First-principles data

formula	system	method	remark	result
α-quartz SiO$_2$(10$\bar{1}$0) with a vicinal silanol density of 7.6 nm⁻²	band of the O-H stretch of weakly hydrogen-bonded OH bonded to Si (one mode per cell) at the reacting site before the step O-H* + SiMe3(NMe2) → O-SiMe3* + HNMe2, supercell cross-section 1.3 nm²	PBEsol	not checked against measurements	IR intensity per cell with the field normal to the surface 6.3 km/mol
Si$_2$H$_6$/GaN(0001) with NH$_2$ and NH$_3$ on the top-layer Ga atoms in a 3:1 ratio	non-dissociative adsorption, θ = 0.95 nm⁻²	rev-vdW-DF2//r²SCAN+rVV10	not checked against measurements; the slab has an unscreened polarization field	adsorption energy (negative if bound) -0.28 eV